Computed values

* initially bare amorphous HfO2 surface at an adsorbed HCl coverage of 5.0 nm⁻², removal of one surface atom as H2O(g), 1.20 nm² cell: r2SCAN+rVV10 (remark: not checked against measurements; a rebuilt layer, which a real surface needn't reach; an upper bound; one patch of a glass that a learned potential made) E_removal (easiest site found, any ligands from the surface) 1.70 eV
* initially bare amorphous InGaZnO4 surface at an adsorbed HF coverage of 12.0 nm⁻², removal of one surface atom as GaF3(g), 1.16 nm² cell: r2SCAN+rVV10 (remark: not checked against measurements; a rebuilt layer, which a real surface needn't reach; an upper bound; one patch of a glass that a learned potential made) E_removal (easiest site found, any ligands from the surface) 4.12 eV
* rearranged form of amorphous Si3N4 with F and NH, after replacing 3.4 N per nm² by 3 F each, removal of one surface atom as SiF4(g), 1.16 nm² cell: r2SCAN+rVV10 (remark: not checked against measurements; a rebuilt layer, which a real surface needn't reach; an upper bound; one patch of a glass that a learned potential made) E_removal (easiest site found, any ligands from the surface) 3.65 eV
* Cl adsorbed on clean Cu(111), coverage 6.1 nm⁻², removal of one surface atom as Cu(g), 0.66 nm² cell: r2SCAN+rVV10 (remark: not checked against measurements; an upper bound) E_removal (easiest site found, any ligands from the surface) 4.63 eV
* initially bare Si0.5Ge0.5(100), with buckled dimers (p(2×2)), after adsorbing 9.8 F per nm², removal of one surface atom as SiF4(g), 1.23 nm² cell: HSE06//r2SCAN+rVV10 (remark: not checked against measurements; a rebuilt layer, which a real surface needn't reach; an upper bound; one random arrangement of the alloy) E_removal (easiest site found, any ligands from the surface) 1.11 eV
* Si(100)(2×1)-H (one H atop each dimer atom) with 5.1 F per nm² substituted for H, removal of one surface atom as SiF4(g), 1.18 nm² cell: HSE06//r2SCAN+rVV10 (remark: not checked against measurements; an upper bound) E_removal (easiest site found, any ligands from the surface) 4.33 eV
* F adsorbed on clean Al(110), coverage 17.8 nm⁻², removal of one surface atom as AlF3(g), 0.90 nm² cell: r2SCAN+rVV10 (remark: not checked against measurements; a rebuilt layer, which a real surface needn't reach; an upper bound) E_removal (easiest site found, any ligands from the surface) 4.24 eV
* AlN(10-10), with one F on each top Al and one H on each top N, after adsorbing 2.2 HF per nm², removal of one surface atom as NH3(g), 0.93 nm² cell: r2SCAN+rVV10 (remark: not checked against measurements; a rebuilt layer, which a real surface needn't reach; an upper bound) E_removal (easiest site found, any ligands from the surface) 1.15 eV
* Cl-covered InP(110) at a coverage of 10.9 Cl atoms/nm², starting from the clean surface, removal of one surface atom as InCl2(g), 1.47 nm² cell: r2SCAN+rVV10 (remark: not checked against measurements; a rebuilt layer, which a real surface needn't reach; an upper bound) E_removal (easiest site found, any ligands from the surface) 3.03 eV
* Br adsorbed on clean Ge(100)-p(2×2) with tilted dimers, 9.4 atoms/nm², removal of one surface atom as GeBr2(g), 1.28 nm² cell: rev-vdW-DF2//r2SCAN+rVV10 (remark: not checked against measurements; a rebuilt layer, which a real surface needn't reach; an upper bound) E_removal (easiest site found, any ligands from the surface) 0.67 eV
* rearranged form of hydroxylated hexagonal La2O3(0001), with OH, after replacing 7.5 OH per nm² by F, removal of one surface atom as LaF3(g), 1.20 nm² cell: HSE06//r2SCAN+rVV10 (remark: not checked against measurements; an upper bound) E_removal (easiest site found, any ligands from the surface) 5.74 eV
* F-bearing a-Al2O3 + 7.2 HF(ads)/nm² in a rearranged geometry, removal of one surface atom as AlF3(g), 1.11 nm² cell: rev-vdW-DF2//r2SCAN+rVV10 (remark: not checked against measurements; a rebuilt layer, which a real surface needn't reach; an upper bound; one patch of a glass that a learned potential made) E_removal (easiest site found, any ligands from the surface) 3.32 eV
* rearranged, initially bare β-Ga2O3(010) with 2.9 O/nm² each replaced by 2 F, removal of one surface atom as GaF3(g), 1.37 nm² cell: r2SCAN+rVV10 (remark: not checked against measurements; a rebuilt layer, which a real surface needn't reach; an upper bound) E_removal (easiest site found, any ligands from the surface) 6.82 eV
* initially bare monoclinic ZrO2 (-111) surface at a HBr coverage of 10.5 nm⁻², removal of one surface atom as ZrBr4(g), 1.33 nm² cell: rev-vdW-DF2//r2SCAN+rVV10 (remark: not checked against measurements; a rebuilt layer, which a real surface needn't reach; an upper bound) E_removal (easiest site found, any ligands from the surface) 1.20 eV
* initially bare rutile TiO2(110), after adsorbing 3.5 HF per nm², removal of one surface atom as H2O(g), 1.15 nm² cell: rev-vdW-DF2//r2SCAN+rVV10 (remark: not checked against measurements; a rebuilt layer, which a real surface needn't reach; an upper bound; sensitive to the slab's thickness) E_removal (easiest site found, any ligands from the surface) 1.07 eV
* Cl adsorbed on clean Mo(100), coverage 2.5 nm⁻², removal of one surface atom as Mo(g), 0.79 nm² cell: RPBE//r2SCAN+rVV10 (remark: not checked against measurements; an upper bound; r2SCAN+rVV10's magnetism here may be an artefact) E_removal (easiest site found, any ligands from the surface) 5.93 eV